Simulation summary

[r2SCAN+rVV10] 4-atom Bi cluster on H-covered Si(100)-(2×1), each dimer atom bearing one H, lowest-energy non-flat-lying structure: minimum Bi–Bi distance within the cluster = 2.98 Å, nearest-neighbour distance to surface H = 3.07 Å, Q_Bader of the cluster = 0.11 e, Hirshfeld net spin population N↑ − N↓ of the cluster = 0.0 μB, E_adh, frozen free-cluster reference (positive = bound) = 0.47 eV
[r2SCAN+rVV10] a 2-atom Bi cluster on Ru(0001), with a quarter layer of O in hcp hollows (2×2), lowest heaped or upright form (remark: the slab's magnetism may be an artefact): minimum Bi–Bi distance within the cluster = 2.83 Å, nearest-neighbour distance to surface Ru = 2.71 Å, Q_Bader of the cluster = 0.30 e, Hirshfeld net spin population N↑ − N↓ of the cluster = 1.4 μB, E_adh, frozen free-cluster reference (positive = bound) = 2.01 eV